Simulation summary

AgAuO<sub>2</sub> in P2<sub>1</sub>/c, No. 14 / r2SCAN meta-GGA / ρ 9.67 g/cm³ / energy relative to the most stable decomposition products -45 meV per atom / cohesive energy per atom 3.22 eV/atom
Mn<sub>2</sub>PdB in Cmcm, No. 63 / r2SCAN meta-GGA / ρ 7.90 g/cm³ / energy relative to the most stable decomposition products 257 meV per atom / cohesive energy per atom 4.44 eV/atom / density of states at the Fermi energy 0.38 per eV per atom
Mg<sub>2</sub>AlCr<sub>3</sub>S<sub>8</sub> in R-3m, No. 166, start: r²SCAN / DFT (r²SCAN) / r²SCAN bandgap before the G₀W₀ correction 2.15 eV
CrRh<sub>4</sub> in I4/m, No. 87 / r2SCAN meta-GGA / volume per atom 13.6 A^3/atom
Na<sub>3</sub>BiO<sub>4</sub> in P2/c, No. 13, (010) face / r2SCAN meta-GGA / surface energy σ 0.69 J m⁻²
Cs<sub>2</sub>PdH<sub>6</sub> in Fm-3m, No. 225 / r2SCAN meta-GGA / H<sub>2</sub> release energy 0.13 eV per molecule / mass of H<sub>2</sub> liberated in step 1 per unit mass of starting material 0.53 %
Ba4AsBr5 in Immm / r2SCAN meta-GGA / ρ 4.18 g/cm³ / energy relative to the most stable decomposition products 30 meV per atom / cohesive energy per atom 4.02 eV/atom
Mg2WO5 in Cmcm / r2SCAN meta-GGA / bulk modulus K 133 GPa
AgZnInTe3 in C2221 / r²SCAN+rVV10 / ΔE<sub>f</sub> -0.39 eV/atom
wurtzite-derived Zn<sub>3</sub>WN<sub>4</sub> / HSE06 hybrid DFT / calculated smallest valence-to-conduction band separation at the same k-point 4.05 eV
FeVSbO<sub>6</sub> in P4<sub>2</sub>nm, No. 102 / r²SCANh / energy gap at the r²SCANh level 2.37 eV / E<sub>g</sub>,dir − E<sub>g</sub> (r2SCANh) 0.00 eV
(C<sub>4</sub>H<sub>6</sub>O<sub>4</sub>)(CH<sub>4</sub>ON<sub>2</sub>) in C2/c, No. 15 / diffusion Monte Carlo on cohesion (with LDA's fixed nodes) / cohesive energy E<sub>coh</sub> from diffusion quantum Monte Carlo 4.56 eV/atom